{"compound": "monoclinic Ag₂Te₂Se", "space_group": "C2/m, monoclinic", "system": "[100]–[010] shear strain: +2.4%", "method": "r2SCAN", "lowest optical phonon at the zone centre (negative if imaginary) [cm⁻¹]": 41.77}